Simulation summary

rock-salt TiC by v2-sregTM -> DOS near E_F (about ±0.4 eV) 0.153 states/eV per atom